Simulation summary

V_Si near the interface of SiO<sub>2</sub> on the 4H polytype of SiC, (11-20) face, in 4H-SiC, d = 3.8 Å from interface 1, site CN = 4 (C); TASK (remark: one site in one model; the defect moves or rebonds away from this site; the same calculation in HSE06 missed its lab check); effective Hubbard correlation energy U of the defect at charge +1: 0.92 eV; effective Hubbard correlation energy U of the defect at charge 0: -0.85 eV; effective Hubbard correlation energy U of the defect at charge -1: 1.04 eV
Cu on Si's site near the interface of pseudomorphic Si0.75Ge0.25 on Si(001), 2.0 Å into the Si0.75Ge0.25 from interface 1, at a site bonded to 4 Si; r²SCAN (remark: one site in one model); effective Hubbard correlation energy U of the defect at charge -1: 0.44 eV
Al_In defect near the interface between amorphous Al<sub>2</sub>O<sub>3</sub> and the amorphous In<sub>3</sub>GaZn<sub>2</sub>O<sub>8</sub> beneath it, site in the amorphous In<sub>3</sub>GaZn<sub>2</sub>O<sub>8</sub> film, 2.3 Å off interface 1, CN = 5 (O); HISS (remark: one site in one model; involves a charge at which the stack's own anions bond to each other; the same calculation in HSE06 missed its lab check); effective Hubbard correlation energy U of the defect at charge +1: -0.41 eV
interstitial-type C defect near the boundary of non-crystalline HfO<sub>2</sub> on non-crystalline InGaZn<sub>4</sub>O<sub>7</sub>, 4.5 Å into the amorphous InGaZn4O7 from interface 2, bonded to 3 O at charge +4, bonded to 1 Ga + 2 O at charge +2; r²SCAN (remark: one site in one model; includes a wider rearrangement of the stack; the defect moves or rebonds away from this site; not converged with the cell's size; the same calculation in HSE06 missed its lab check); effective Hubbard correlation energy U of the defect at charge +3: -0.85 eV
V_O near the a-HfO<sub>2</sub>/1L-WSe<sub>2</sub> interface, site in the amorphous HfO<sub>2</sub> film, 6.3 Å off interface 1, CN = 3 (Hf); r²SCAN+rVV10 (remark: one site in one model; a nearby site is lower; a lower state of another sort isn't counted; includes a wider rearrangement of the stack; not converged with the cell's size; a lower structure may be missing; the same calculation in HSE06 missed its lab check); effective Hubbard correlation energy U of the defect at charge +1: 0.12 eV
vacant Si site near the interface between a SiO<sub>2</sub> overlayer and Si<sub>0.75</sub>Ge<sub>0.25</sub>(001) constrained to the in-plane lattice of Si, Si<sub>0.75</sub>Ge<sub>0.25</sub> side of interface 1, d = 0.9 Å, NN = 2 O + 2 Si; r²SCAN (remark: one site in one model; the defect moves or rebonds away from this site; includes a wider rearrangement of the stack; its rebonding leaves an atom further out short of a bond; not converged with the cell's size; the same calculation in HSE06 missed its lab check); effective Hubbard correlation energy U of the defect at charge -1: 0.38 eV
an O vacancy near the interface of amorphous Y2O3 on amorphous SiO2, 0.2 Å into the amorphous SiO2 from interface 1, at a site bonded to 2 Si + 1 Y; HISS (remark: one site in one model; not converged with the cell's size; the same calculation in HSE06 missed its lab check); effective Hubbard correlation energy U of the defect at charge +1: -1.56 eV
near-interfacial V_O in an amorphous La<sub>2</sub>O<sub>3</sub>/HfO<sub>2</sub> bilayer, both layers amorphous, 1.2 Å from interface 1 in a-La<sub>2</sub>O<sub>3</sub>, coordinated by 1 Hf and 3 La; TASK (remark: one site in one model; includes a wider rearrangement of the stack; not converged with the cell's size; a lower structure may be missing; the same calculation in HSE06 missed its lab check); effective Hubbard correlation energy U of the defect at charge +1: 0.81 eV